Calculated properties

PBE+D3(BJ) predicts that tetragonal CdCl2 (space group P-4m2) has a ΔE_f of -1.10 eV/atom. In experiments on CdCl2 (C19, R-3m), the formation enthalpy is -391.5 kJ/mol, or -1.353 eV/atom (298.15 K).

PBE+D3(BJ) gives hexagonal AlBN2 (space group P-6m2) (remark: without LO-TO splitting) a highest optical phonon frequency at Γ of 1232 cm⁻¹.

HSEsol predicts that tetragonal TiSi2C3 (space group I-4m2) has a calculated minimum direct band gap of 1.639 eV.

PET-OMat-S (machine-learned potential) gives tetragonal MoTa2C3 (space group I4/mmm) (uniaxial strain ∥ [100]: -3%) an average volume per atom of 10.8 Å³/atom.

Tersoff (force field) gives tetragonal GeSi5 (space group I-4m2) an average volume per atom of 20.4 Å³/atom.

r²SCAN predicts that rhombohedral Zn3CdSSe3 (space group R3m) (uniaxial strain ∥ [1-100]: +2%, transverse dimensions constant) has an average nearest-neighbor distance of 2.435 Å, a minimum first-shell coordination distance d_min of Zn of 2.379 Å and a longest center-to-vertex distance in the Zn coordination polyhedron of 2.495 Å.

PW91 predicts that trigonal ordered Sn0.5Si0.5C (space group P3m1) (uniaxial strain ∥ [0001]: -3%) has a directional harmonic mean hole mass ⟨1/m_h*⟩⁻¹ of 0.555 mₑ.

r²SCAN gives monoclinic WK2O4 (space group C2/m) a conduction-band effective mass of 0.59 mₑ.

GGA-PBE predicts that trigonal ordered InP0.25As0.75 (space group P3m1) has an average volume per atom of 28.8 Å³/atom.

revTPSS predicts that cubic NbSrO3 (uniaxial strain ∥ [001]: -1%) (remark: doubtful) has an average DOS within approximately ±0.2 eV of the Fermi level of 0.233 states/eV per atom.

rSCAN gives TiV3O8 (space group P2/m) (+1% biaxial strain in the (001) plane) an average DOS within approximately ±0.4 eV of the Fermi level of 0.423 states/eV per atom, a near-E_F spin polarization of 99.71 % and a max. atomic spin moment m_s of 1.308 μB.

GGA-PBE predicts that monoclinic ordered Ga0.2Al0.8Sb (space group Cm) has a lattice constant a of 14.61 Å, a b of 4.410 Å, a c-axis lattice parameter of 10.79 Å, a crystallographic density D_x of 4.322 g/cm3, an average nearest-neighbor distance of 2.696 Å and a conventional unit cell angle β of 119.6 deg.